When CH4 adsorbed on a β-Si3N4(0001) surface terminated with 6.0 NH2 nm⁻² and 6.0 NH nm⁻² (coverage 0.67 per nm², intact) is calculated with r2SCAN+rVV10, the min. nonbonded d(H···N), H in adsorbate, N in surface is 2.87 Å and the largest change in C-H bond length on adsorption is 0.002 Å.